Calculated properties

compound	space group	method	μ_amb [cm²/Vs]
Rb2Ag2SnTe4	Fmm2	PBEsol, with HSE06's band energies	68.8